Task: estimate the EAM (force field) result for MgPd₄Au₄ [I4/mmm].
Answer: modulus of rigidity (Hill average) 32.88 GPa, Young's modulus E in the Hill approximation 92.01 GPa, C11 203.4 GPa, C12 106.9 GPa, C13 142.4 GPa and C33 180.0 GPa

Q: What does SevenNet-l3i5 (machine-learned potential) give for KBa₂O₆I [Fm3̄m]?
A: The modulus of rigidity (Hill average) is 29.35 GPa, the Young's modulus E in the Hill approximation is 77.86 GPa, the C11 is 157.2 GPa, the C12 is 33.41 GPa, the C44 is 16.89 GPa and the ν_VRH is 0.326.